First-principles data

formula, space group, case, method, remark, work function [eV]
Sc3BC3, No. 123, "(110) slab, 11.7 Å film", MGGAC, -, 3.77
U3Si, I4/mcm, "(101) surface, 9.7 Å film", r2SCAN+SOC, -, 3.57
La6GeTe5, No. 12, "(010) slab, 6.7 Å film", PBEsol, -, 2.95
intermetallic La4InGa2, No. 166, "(10-11) slab, 4.5 Å film", HSE06, -, 2.35
Ni5Ge (nickel germanide), -, "thin film exposing the (100) face, about 11 Å thick, with Pt for the outermost Ni", r2SCAN, doubtful, 5.17
ordered Hf0.8Ti0.2Zn, No. 123, "(101) slab, 12.6 Å film", HISS, -, 3.94
intermetallic CaPd2Sn, -, "thin film exposing the (100) face, about 8 Å thick (on the ordered crystal's own axes), with Ge for the outermost Sn", r2SCAN, -, 3.07
intermetallic TaW4Mo4, No. 139, "(100) slab, 14.2 Å film", r2SCAN, -, 4.11
CoPtNi3, I4mm, "(110) surface, 3.6 Å film", PBEsol, -, 5.27
Ti4Fe2As3 (titanium iron arsenide), No. 38, "(010) slab, 16.6 Å film", r2SCAN+rVV10, doubtful, 3.91
intermetallic CoCu2Al, No. 160, "(11-20) slab, 6.5 Å film", HSE06, doubtful, 4.25
ordered PtS1.5Se0.5, -, "Rh atom occupying a Pt lattice site (RhPt) (site 3 of 3) in a sheet, 1 in 12", r2SCAN, -, 6.31
SnAsSe3, P63mc, "sheet, 1 layer", MS-PBEl, -, 5.00
V2Pt3Zn, P4/mmm, "(110) surface, 3.8 Å film", BLYP, -, 4.25
intermetallic Pt2Pd8Sn, No. 12, "(001) slab, 5.9 Å film", PBEsol, -, 5.10
Zr2FeIn, -, "(110) film, about 9 Å thick (on the ordered crystal's own axes), with Sn for the outermost In", PBEsol, -, 3.94
Hf2VS4Se2, No. 12, "2D sheet, 1 layer", r2SCAN+D3(BJ), -, 6.03
intermetallic SrPtZn, No. 189, "(10-10) slab, 18.8 Å film", r2SCAN, -, 2.24
WSeTe, -, "Ga atom occupying a W lattice site (GaW) in a sheet, 25% Ga", r2SCAN+SOC, doubtful, 5.29
Sc4In2O (scandium indium oxide), No. 139, "(001) slab, 22.6 Å film", r2SCAN+D3(BJ)-ATM, doubtful, 3.58
TaSnSe2 (tantalum tin selenide), No. 194, "(11-20) slab, 8.5 Å film", r2SCAN, -, 4.32
intermetallic Ir3Rh5, No. 123, "(110) slab, 3.8 Å film", HSE06, -, 5.37
Hf2S (dihafnium sulfide), No. 194, "(11-20) slab, 6.7 Å film", PBEsol, -, 3.52
MoGeSi, No. 129, "(100) slab, 8.5 Å film", r2SCAN, -, 4.75